Calculated properties

tetragonal Fe4CuZn4 (I4/mmm, no. 139) / r2SCAN / plasma energy: 6.06 eV / root mean square (RMS) electron velocity on the Fermi surface: 6.42 ×10⁵ m/s / ρλ: 10.6 ×10⁻¹⁶ Ω m² / ωp,min: 5.89 eV / highest plasma frequency ωp in any direction: 6.39 eV / product of bulk resistivity and mean free path (ρ0λ) along the optimal axis: 7.68 ×10⁻¹⁶ Ω m²